In the lab, Ca3O5Si (R3m) shows a formation enthalpy of -2929 kJ/mol (hatrurite, 298 K).
Task: estimate the DFT-r2SCAN result for rhombohedral alite (Ca3O5Si) (remark: doubtful: it includes the strain energy of another functional's geometry).
Answer: enthalpy of formation -3.27 eV/atom

Q: What does PET-MAD-S 1.6 (machine-learned potential) give for CdHf4Pd in C2/m?
A: The enthalpy of formation is -0.27 eV/atom.

Measurements on InSe (rhombohedral, R3m) find a formation enthalpy of -118 kJ/mol, or -0.6115 eV/atom (298 K).
Q: What does PW91 give for InSe in Pnnm (remark: doubtful: it includes the strain energy of another functional's geometry)?
A: The enthalpy of formation is -0.49 eV/atom.

Task: estimate the DFT-PBEsol result for ordered Na0.5Li0.5CoO2 in C2/m (remark: doubtful: it includes the strain energy of another functional's geometry).
Answer: enthalpy of formation -1.57 eV/atom

Q: What does vdW-DF-C09 give for As2HgNaSb2Sc3 in Cmm2 (remark: doubtful: it includes the strain energy of another functional's geometry)?
A: The enthalpy of formation is -0.40 eV/atom.

Q: What does PET-OMat-S (machine-learned potential) give for A15 Mo3Pt in Pm-3n?
A: The enthalpy of formation is -0.13 eV/atom.

Task: estimate the DFT-PBE result for CoNiSi6Ti in I4mm (remark: doubtful: it includes the strain energy of another functional's geometry).
Answer: enthalpy of formation -0.37 eV/atom

Q: What does PET-MAD-S 1.6 (machine-learned potential) give for ordered MgGeCSe0.5S0.5 in Fmm2?
A: The enthalpy of formation is -0.09 eV/atom.

Q: What does DFT-PBEsol give for C3NbTa2 in Immm?
A: The enthalpy of formation is -0.67 eV/atom.

Q: What does DFT-PBE give for As2CdRbY in Cmc21 (remark: doubtful: it includes the strain energy of another functional's geometry)?
A: The enthalpy of formation is -0.68 eV/atom.

Task: estimate the DFT-PBEsol result for ordered AlAs0.25P0.75 in P-43m.
Answer: enthalpy of formation -0.53 eV/atom

Task: estimate the DFT-r2SCAN result for Si4TaTi in Amm2 (remark: doubtful: it includes the strain energy of another functional's geometry).
Answer: enthalpy of formation -0.41 eV/atom

Q: What does DFT-PBEsol give for ordered GaP0.5As0.5 in Pmn21?
A: The enthalpy of formation is -0.36 eV/atom.

Q: What does PBE+D3(BJ) give for a freestanding sheet of AsP in C2 (1-layer-thick film)?
A: The enthalpy of formation is 0.20 eV/atom.

Task: estimate the DFT-PBEsol result for Cu4PdZr3 in Im-3m.
Answer: enthalpy of formation -0.10 eV/atom

Q: What does TPSS give for SnGeSi14 in Cm (remark: doubtful: it includes the strain energy of another functional's geometry)?
A: The enthalpy of formation is 0.06 eV/atom.

Task: estimate the MACE-MPA-0 (machine-learned potential) result for Co2Ir in P-3m1.
Answer: enthalpy of formation 0.08 eV/atom

Task: estimate the DFT-PBE result for PdSi2Ti in Pmn21 (remark: doubtful: it includes the strain energy of another functional's geometry).
Answer: enthalpy of formation -0.51 eV/atom

Task: estimate the DFT-PBE result for N2OSiZr in Cc.
Answer: enthalpy of formation -1.80 eV/atom

Q: What does PBE+D3(BJ) give for a freestanding sheet of CrI6Ti in R3 (1-layer-thick film)?
A: The enthalpy of formation is -0.84 eV/atom.

Q: What does DFT-r2SCAN give for ordered Si0.5Ge0.5 in P-6m2?
A: The enthalpy of formation is 0.02 eV/atom.

Q: What does AM05 give for AlBiLa2O6 in R-3?
A: The enthalpy of formation is -2.69 eV/atom.

Q: What does DFT-PBE give for RuV2WO10 in Pmn21?
A: The enthalpy of formation is -1.84 eV/atom.

Q: What does DFT-r2SCAN give for C3Nb4 in R-3m?
A: The enthalpy of formation is -0.68 eV/atom.

Q: What does DFT-PBEsol give for NbSi4W in C2/m?
A: The enthalpy of formation is -0.52 eV/atom.

Task: estimate the DFT-PBE result for ordered BiAl0.5Ga0.5O3 in R3.
Answer: enthalpy of formation -1.75 eV/atom

Task: estimate the r2SCAN+rVV10 result for HfO3Sn in R-3 (remark: doubtful: it includes the strain energy of another functional's geometry).
Answer: enthalpy of formation -2.84 eV/atom

Q: What does vdW-DF-cx give for a sheet of GeScSbSe4 in R3m (1 layer)?
A: The enthalpy of formation is -0.45 eV/atom.

Task: estimate the PET-OMAD-S+D3(BJ) (machine-learned potential) result for Cl4GaLi in C2/m.
Answer: enthalpy of formation -1.46 eV/atom

Q: What does PET-MAD-S 1.6 (machine-learned potential) give for AsGa2N in R3m?
A: The enthalpy of formation is -0.17 eV/atom.

Task: estimate the MACE-MPA-0 (machine-learned potential) result for B6NP5 in P31m.
Answer: enthalpy of formation -0.33 eV/atom

Task: estimate the LAK result for CoCuSn2 in P-3m1 (remark: doubtful: it includes the strain energy of another functional's geometry).
Answer: enthalpy of formation 0.28 eV/atom